First-principles data

compound & space group & method & result \\
\hline
La2MnCrO6 & P21/c & r2SCAN+U & electron effective mass 1.20 m_e \\
orthorhombic YHfCo$_2$Zn & Imm2 & r2SCAN & field gradient Vzz (Y) 1.72 ×10²¹ V/m²; field gradient's asymmetry (Y) 0.57; field gradient Vzz (Hf) -11.5 ×10²¹ V/m²; field gradient's asymmetry (Hf) 0.91; quadrupole coupling size (Hf) 934 MHz; highest NQR line (Hf) 182 MHz \\
triclinic C$_{24}$H$_{40}$FeN$_2$O$_4$ & P$\bar{1}$ & r2SCAN+rVV10 & volume 8.3 Å³/atom \\
tetragonal Pt$_2$ZnGa & P4/mmm & r2SCAN & field gradient Vzz (Zn) -3.53 ×10²¹ V/m²; field gradient's asymmetry (Zn) 0.00; quadrupole coupling size (Zn) 10.4 MHz; highest NQR line (Zn) 3.12 MHz; field gradient Vzz (Ga) -2.75 ×10²¹ V/m²; field gradient's asymmetry (Ga) 0.00 \\
PdInSb & P42/mmc & r2SCAN & bulk modulus 89 GPa \\
YMn4Al8 & I4/mmm & r2SCAN & elastic constant (C11) 238 GPa; elastic constant (C12) 29.3 GPa; elastic constant (C13) 32.6 GPa; elastic constant (C33) 201 GPa; elastic constant (C44) 76.1 GPa; elastic constant (C66) 72.8 GPa \\
rhombohedral cobalt hydroxyfluoride (Co(OH)F) & R3m & r2SCAN+U+rVV10 & field gradient Vzz (Co) 10.5 ×10²¹ V/m²; field gradient's asymmetry (Co) 0.00; quadrupole coupling size (Co) 106 MHz; highest NQR line (Co) 22.8 MHz; field gradient Vzz (O) 9.66 ×10²¹ V/m²; field gradient's asymmetry (O) 0.00 \\
monoclinic YZrTaN$_3$ & P2$_1$/m & r2SCAN & interband ε2 (3 eV) 7.3; interband ε2 (5 eV) 7.4 \\
Ca2Au3Ga4Sn & P-4m2 & r2SCAN & computed band gap 0.00 eV \\
hexagonal ZrNb$_3$S$_6$ & P6$_3$22 & r2SCAN & plasma frequency 0.46 eV; rms Fermi velocity 1.51 ×10⁵ m/s; resistivity times mean free path 365 ×10⁻¹⁶ Ω m²; lowest plasma frequency 0.40 eV; highest plasma frequency 0.56 eV; resistivity times mean free path along best axis 261 ×10⁻¹⁶ Ω m² \\
Ti6Pd5Sn & Immm & r2SCAN & mean Bader basin volume (Ti) 11.2 Å³; mean Bader basin volume (Pd) 20.6 Å³; mean Bader basin volume (Sn) 22.2 Å³ \\
Li2MnSnS4 & Pc & r2SCAN & bulk over shear modulus 2.36; longitudinal sound speed 4.54 km/s; transverse sound speed 2.36 km/s; mean sound speed 2.64 km/s; Debye temperature 280 K; minimum lattice thermal conductivity 0.65 W/(m K) \\